Simulation summary

With GGA-PBEsol, we obtain for Mg2Ti2Pd (I4/mmm, No. 139) a DOS within ~0.2 eV of EF of 1.088 states/eV per atom, a Hill-averaged shear modulus GH of 38.50 GPa, a Hill Young's modulus EH of 99.46 GPa, an elastic constant C11 of 140.5 GPa, an elastic constant C12 of 43.29 GPa and an elastic constant C13 of 53.45 GPa. Calculations on Ti3W5 (Cmmm, No. 65) with BLYP yield a DOS within ~0.2 eV of EF of 1.254 states/eV per atom. With HSE, we obtain for MoRu4Co (R3) (+0.8% biaxial strain in the (0001) plane) a DOS within ~0.2 eV of EF of 0.915 states/eV per atom, a total energy per atom referenced to zero strain of 2.984 meV/atom and a mean biaxial stress (tension positive) of 4.343 GPa. Calculations on Mg2Sc2Ni (I4/mmm, No. 139) (+2% biaxial strain in the (001) plane) with OFR2 yield a DOS within ~0.2 eV of EF of 0.528 states/eV per atom, a total energy per atom referenced to zero strain of 4.980 meV/atom and a mean biaxial stress (tension positive) of 2.157 GPa. Calculations on HfTiMoPd (P4mm, No. 99) with WC yield a DOS within ~0.2 eV of EF of 0.682 states/eV per atom and a Fermi-surface average of vF of 3.618 10⁵ m/s. Calculations on Ga2BAlN3Sb (Pm, No. 6) with GGA-PBEsol yield a DOS within ~0.2 eV of EF of 0.102 states/eV per atom. Calculations on Sr2Ni2Si5Ge (Amm2, No. 38) (at 6 GPa) with GGA-PBEsol yield a DOS within ~0.2 eV of EF of 0.288 states/eV per atom. With r²SCAN+SOC, we obtain for Y3Zn2Ga (P4/mmm, No. 123) a DOS within ~0.2 eV of EF of 0.750 states/eV per atom. Calculations on Y4NiCu3 (P4/mmm, No. 123) with TM yield a DOS within ~0.2 eV of EF of 0.710 states/eV per atom. Calculations on V6PtCd (Pm-3, No. 200) (on the lattice of V6PtIn) with LDA yield a DOS within ~0.2 eV of EF of 1.382 states/eV per atom. With r²SCAN, we obtain for MoPt (P4/mmm, No. 123) a DOS within ~0.2 eV of EF of 0.839 states/eV per atom, a Fermi-surface average of vF of 4.628 10⁵ m/s, a Hill-averaged shear modulus GH of 151.8 GPa, a Hill Young's modulus EH of 388.8 GPa, an elastic constant C11 of 601.9 GPa and an elastic constant C12 of 84.28 GPa. With r²SCAN, we obtain for MoAu2Cu (P4/mmm, No. 123) a DOS within ~0.2 eV of EF of 0.630 states/eV per atom. Calculations on La2RuPd (P4/mmm, No. 123) with GGA-PBEsol yield a DOS within ~0.2 eV of EF of 0.335 states/eV per atom, an unscreened plasma energy averaged over polarisation directions of 3.356 eV, a free-carrier plasma energy in the ab plane of 3.368 eV, a Drude plasma frequency for light polarized along c of 3.334 eV, a direction-averaged ρλ of 27.20 10⁻¹⁶ Ω m² and a basal-plane ρλ of 27.56 10⁻¹⁶ Ω m². Calculations on HfMoS4 (Pm, No. 6) with SCAN+rVV10 yield a DOS within ~0.2 eV of EF of 0.531 states/eV per atom. With rVV10, we obtain for MoP (P-6m2) (+1.6% uniaxial strain along [1-100]) a DOS within ~0.2 eV of EF of 0.450 states/eV per atom, a Fermi-surface average of vF of 5.538 10⁵ m/s, a total energy per atom referenced to zero strain of 3.043 meV/atom and an axial stress under uniaxial loading (tensile positive) of 4.081 GPa. Calculations on YTiInGa (F-43m, No. 216) with LDA (remark: not the ground state) yield a DOS within ~0.2 eV of EF of 1.290 states/eV per atom, a Fermi-surface average of vF of 2.216 10⁵ m/s, a spin polarisation in the vicinity of the Fermi level of 39.96 % and a largest atomic spin magnetic moment of 0.471 Bohr magnetons. With HISS, we obtain for Hf6N2O (P-31m, No. 162) a DOS within ~0.2 eV of EF of 0.485 states/eV per atom, a Hill-averaged shear modulus GH of 122.7 GPa, a Hill Young's modulus EH of 304.8 GPa, an elastic constant C11 of 361.4 GPa, an elastic constant C12 of 119.4 GPa and an elastic constant C13 of 106.8 GPa. Calculations on Co7Al (Fm-3m, No. 225) with PBEsol+SOC yield a DOS within ~0.2 eV of EF of 1.393 states/eV per atom, a largest atomic spin magnetic moment of 1.574 Bohr magnetons and a maximum absolute m_orb over all atomic sites of 0.081 Bohr magnetons. Calculations on Sc2Pd2CuAu (Amm2, No. 38) (on the lattice of Sc2Pd2AgAu) with HSE12s yield a DOS within ~0.2 eV of EF of 0.491 states/eV per atom. Calculations on PtSiP2 (P-4m2, No. 115) with revTPSS yield a DOS within ~0.2 eV of EF of 0.264 states/eV per atom and a Fermi-surface average of vF of 6.151 10⁵ m/s. Calculations on Cd4MgSe5 (R-3m) with optB86b-vdW yield a DOS within ~0.2 eV of EF of 0.225 states/eV per atom. With SCAN, we obtain for Zr2S (P63/mmc, No. 194) a DOS within ~0.2 eV of EF of 0.391 states/eV per atom. With r²SCAN, we obtain for NbFe5 (F-43m) (at 6 GPa) a DOS within ~0.2 eV of EF of 0.643 states/eV per atom, a spin polarisation in the vicinity of the Fermi level of -34.05 % and a largest atomic spin magnetic moment of 3.055 Bohr magnetons. Calculations on PtAu5 (Cmmm, No. 65) with r²SCAN+SOC yield a DOS within ~0.2 eV of EF of 0.320 states/eV per atom.